DFT results

Crystal, Symmetry, Theory, Remark, Result
Hf₂V₃Co, R3̄m, DFT (r2SCAN), -, bulk resistivity at room temperature 34.1 μΩ·cm
GdSc₄, I4/mmm, DFT (PBEsol), not the ground state, elastic stiffness coefficient c13 42.36 GPa; elastic stiffness coefficient c33 64.00 GPa; elastic stiffness coefficient c44 33.94 GPa; largest atomic spin magnetic moment 7.149 μB; isotropic Poisson ratio (VRH) 0.296; longitudinal sound velocity v_l (polycrystalline) 4.244 km/s